Calculated properties

Formula & Space group & System & Functional & Remark & Effective mass of electrons [m_0] & lab value \\
\hline
Ca3TeO6 & R-3 & - & HSE12s & - & 0.46 & - \\
InGeS$_3$ & P$\bar{3}$1m & - & r2SCAN+D3(BJ) & - & 0.21 & - \\
15R-SiC & R3m & - & r2SCAN meta-GGA & - & 0.35 & electron mass 1 m_e (15R) \\
Pb$_3$ZnS$_4$ & P$\bar{4}$3m & - & HSE06 hybrid DFT & - & 0.32 & - \\
C$_2$H$_8$ClN$_5$O & P$\bar{1}$ & uniaxial [001] strain of -4.5%, laterally clamped & optB86b-vdW & doubtful & 4.85 & - \\
SrCF & C2/m & - & DFT-LDA & - & 0.89 & - \\
V$_2$MoO$_8$ & Cmm2 & +2% equibiaxial strain in (010) & r2SCAN meta-GGA & - & 0.96 & - \\
MgAlInGeO$_6$ & R3 & - & r2SCAN+rVV10 & - & 0.31 & - \\